DFT results

ωB97M-V/SMD//B3LYP-D4 with no outer waters gives aqueous [TiF3(OH)2]²⁻ (trigonal bipyramidal, doublet) a Ti IAO atomic charge of 1.40 e, an average intrinsic atomic orbital (IAO) charge per F ligand of -0.71 e, a mean IAO partial charge on the OH ligands of -0.63 e, an IAO partial charge of the most positively charged hydrogen atom of 0.364 e and a spin population ρ$_s$(Ti) of 0.95.